Formula & Symmetry & Method & Result \\
\hline
Hf2Co2Al & Cmmm, #65 & r2SCAN meta-GGA & average Bader volume of Hf 14.9 Å3; average Bader volume of Co 18.3 Å3; average Bader volume of Al 14.5 Å3 \\
Na2Ni(CN)4·3H2O & P-1 & r2SCAN+rVV10 & average Bader volume of Na 8.5 Å3; average Bader volume of Ni 12.4 Å3; average Bader volume of C 11.1 Å3; average Bader volume of O 19.7 Å3; average Bader volume of N 20.8 Å3; average Bader volume of H 2.3 Å3 \\
Ta2MoTe6 & C2/m, #12 & r2SCAN+rVV10 & average Bader volume of Ta 15.2 Å3; average Bader volume of Mo 16.8 Å3; average Bader volume of Te 32.6 Å3 \\
ordered Ba0.4Sr0.1Ca0.5 & P4/mmm, #123 & r2SCAN meta-GGA & average Bader volume of Ba 45.6 Å3; average Bader volume of Sr 34.0 Å3; average Bader volume of Ca 63.9 Å3 \\
NaTlSiO4 & Pnma, #62 & r2SCAN meta-GGA & average Bader volume of Na 8.1 Å3; average Bader volume of Tl 16.2 Å3; average Bader volume of Si 2.9 Å3; average Bader volume of O 15.7 Å3 \\
CsTl2AgCl4 & Cmcm & r2SCAN+rVV10 & average Bader volume of Cs 38.9 Å3; average Bader volume of Tl 31.5 Å3; average Bader volume of Ag 22.6 Å3; average Bader volume of Cl 33.1 Å3 \\
YAu4Al8Si & I4/mmm & r2SCAN meta-GGA & average Bader volume of Y 16.4 Å3; average Bader volume of Au 37.2 Å3; average Bader volume of Al 7.8 Å3; average Bader volume of Si 28.4 Å3 \\
Sr2LaRuO6 & P21/c, #14 & r2SCAN meta-GGA & average Bader volume of Sr 16.9 Å3; average Bader volume of La 17.9 Å3; average Bader volume of Ru 9.9 Å3; average Bader volume of O 14.2 Å3 \\
MgPt7Ge2Bi2 & I4/mmm, #139 & r2SCAN meta-GGA & average Bader volume of Mg 5.0 Å3; average Bader volume of Pt 21.4 Å3; average Bader volume of Ge 16.5 Å3; average Bader volume of Bi 24.0 Å3 \\
MnNi14Ga & Amm2, #38 & r2SCAN meta-GGA & average Bader volume of Mn 10.0 Å3; average Bader volume of Ni 10.9 Å3; average Bader volume of Ga 11.3 Å3 \\
Zn2VO3(PO4) & Cm, #8 & r2SCAN meta-GGA & average Bader volume of Zn 9.4 Å3; average Bader volume of V 7.0 Å3; average Bader volume of P 2.7 Å3; average Bader volume of O 13.7 Å3 \\
VFe2Pd5 & Pbam & r2SCAN meta-GGA & average Bader volume of V 10.2 Å3; average Bader volume of Fe 11.3 Å3; average Bader volume of Pd 16.2 Å3 \\
stannite-type Ag2FeSnS4 & - & r2SCAN meta-GGA & average Bader volume of Ag 22.1 Å3; average Bader volume of Fe 13.4 Å3; average Bader volume of Sn 19.2 Å3; average Bader volume of S 26.6 Å3 \\
ScZnGa6 & Cmmm, #65 & r2SCAN meta-GGA & average Bader volume of Sc 11.6 Å3; average Bader volume of Zn 16.2 Å3; average Bader volume of Ga 18.7 Å3 \\
BaAuSn3 & I4mm, #107 & r2SCAN meta-GGA & average Bader volume of Ba 28.6 Å3; average Bader volume of Au 28.9 Å3; average Bader volume of Sn 28.5 Å3 \\
HfTiCu4Al2 & P4/mmm, #123 & r2SCAN meta-GGA & average Bader volume of Hf 13.6 Å3; average Bader volume of Ti 10.2 Å3; average Bader volume of Cu 17.1 Å3; average Bader volume of Al 9.8 Å3 \\
Sr2Pd6ZnSi & C2/m, #12 & r2SCAN meta-GGA & average Bader volume of Sr 19.2 Å3; average Bader volume of Pd 22.7 Å3; average Bader volume of Zn 15.8 Å3; average Bader volume of Si 12.4 Å3 \\
CsK4AuAs2 & P63/mmc, #194 & r2SCAN+rVV10 & average Bader volume of Cs 37.7 Å3; average Bader volume of K 25.7 Å3; average Bader volume of Au 34.4 Å3; average Bader volume of As 52.2 Å3 \\
TiSi2-type TiGe2 & - & r2SCAN meta-GGA & average Bader volume of Ti 10.7 Å3; average Bader volume of Ge 18.4 Å3 \\
Y2NiGe6 & Cmmm & r2SCAN meta-GGA & average Bader volume of Y 15.6 Å3; average Bader volume of Ni 12.5 Å3; average Bader volume of Ge 21.6 Å3 \\
Ta2MoCr & P4/mmm, #123 & r2SCAN meta-GGA & average Bader volume of Ta 16.0 Å3; average Bader volume of Mo 17.5 Å3; average Bader volume of Cr 13.7 Å3 \\
Mg6In2N & Fm-3m, #225 & r2SCAN meta-GGA & average Bader volume of Mg 7.8 Å3; average Bader volume of In 51.9 Å3; average Bader volume of N 21.5 Å3 \\
LaYTeS & R3m, #160 & r2SCAN+rVV10 & average Bader volume of La 23.3 Å3; average Bader volume of Y 17.6 Å3; average Bader volume of Te 39.1 Å3; average Bader volume of S 28.1 Å3 \\
BeTe & R-3m, #166 & r2SCAN+rVV10 & average Bader volume of Be 2.9 Å3; average Bader volume of Te 44.2 Å3 \\
AgHfTeO6 & C2/c, #15 & r2SCAN meta-GGA & average Bader volume of Ag 16.8 Å3; average Bader volume of Hf 10.3 Å3; average Bader volume of Te 8.5 Å3; average Bader volume of O 14.0 Å3 \\
KCuCoBr5 & C2/c, #15 & r2SCAN+U+rVV10 & average Bader volume of K 21.8 Å3; average Bader volume of Cu 12.4 Å3; average Bader volume of Co 13.8 Å3; average Bader volume of Br 36.1 Å3 \\
Gd3NCl6 & P-1 & r2SCAN meta-GGA & average Bader volume of Gd 16.2 Å3; average Bader volume of N 15.1 Å3; average Bader volume of Cl 29.5 Å3 \\
C17H18O3 & P-1, #2 & r2SCAN+rVV10 & average Bader volume of C 9.5 Å3; average Bader volume of H 6.5 Å3; average Bader volume of O 15.5 Å3 \\
Y7ScO12 & C2/c & r2SCAN meta-GGA & average Bader volume of Y 12.9 Å3; average Bader volume of Sc 8.9 Å3; average Bader volume of O 16.0 Å3 \\
Cu3SeS & P63mc, #186 & r2SCAN meta-GGA & average Bader volume of Cu 13.3 Å3; average Bader volume of Se 22.4 Å3; average Bader volume of S 22.1 Å3 \\
Np3O7F & Cmmm, #65 & r2SCAN+U & average Bader volume of Np 15.0 Å3; average Bader volume of O 15.2 Å3; average Bader volume of F 15.8 Å3 \\
CaLa6Te8 & Fm-3m & r2SCAN+rVV10 & average Bader volume of Ca 14.9 Å3; average Bader volume of La 24.4 Å3; average Bader volume of Te 46.3 Å3 \\